Calculated properties

Within DFT-LDA, rhombohedral Zr₃V₂CN₄ (No. 166) is found to have an energy of formation of -1.62 eV per atom. In the lab, In2O3 (R-3c) shows a formation enthalpy of -925.92 kJ/mol (α, 298 K). corundum-type In₂O₃ (No. 167) was studied in GGA-PBEsol (remark: doubtful: it includes the strain energy of another functional's geometry), where its energy of formation equals -1.62 eV per atom. WSnS4 (P-3m1) was studied in optB86b-vdW, where its energy of formation equals -0.52 eV per atom. rhombohedral TiCrC₂ (No. 166) was studied in DFT-LDA (remark: doubtful: it includes the strain energy of another functional's geometry), where its energy of formation equals -0.45 eV per atom.